Computed values

- non-crystalline SiOCN with 11 atom % H (represented by Si40O40N18C10H14), reaction Si-O + H2S → Si-SH + H-O of one molecule with one Si-O bond, at one 1.66 Å bond picked as typical, with the attacked Si bonded to 2 O, 1 N and 1 C, and the leaving O to 2 Si at an angle of 120° to the bond: PBE0-D3(BJ) on r²SCAN+rVV10 geometries (remark: the same calculation in r2SCAN+rVV10 missed its lab check on reaction energies; the glass is a bond-switching model; the attacked bond doesn't fully break) ΔE_r with respect to the isolated gas molecule and the empty glass host (exothermic if < 0) 2.20 eV
- transfer of one hydrogen atom from NH3* to the surface, leaving NH2*, on CoAl(110) (Al/Co-terminated, 6.6 preadsorbed AlCl/nm²), 0.91 nm² cell: harmonic transition-state theory on rev-vdW-DF2 (remark: this method missed its lab check on clean surfaces' barriers; any barrier to entering the layer is left out) common logarithm of the reaction probability per surface collision from the gas phase at 300 °C, layer blocking not included -4.6